Simulation summary

Crystal, Symmetry, Functional, Calculated E_g (direct) [eV]
Al1 As1 B1 N1, No. 160, r²SCAN, 1.053